When the (111) surface of L12 PdAu3 (Pm-3m) (4.7 Å film) is calculated with vdW-DF2 (remark: doubtful: the reference from which the result counts may be unsound), the γ_surf is 0.93 J/m^2.

When an InGaPAs(11-20) slab (R3m, no. 160) (6.2 Å slab) is calculated with PBE, the γ_surf is 0.59 J/m^2.

When a neutral N vacancy in CuAu-ordered GaAlN2 (P-4m2) (32-atom cell) is calculated with PBEsol (remark: doubtful: the moment doesn't fit the electron count, so bands are partly filled on this k-mesh), the net magnetic moment of the simulation cell (spin only) is 0.872 μB and the highest spin moment of any atom is 0.096 μB.

We ran r2SCANh on AlB5N6 (P31m) and found that its computed largest spacing between adjacent energy levels near the Fermi level is 6.458 eV and its computed electronic gap between occupied and empty levels is 6.458 eV.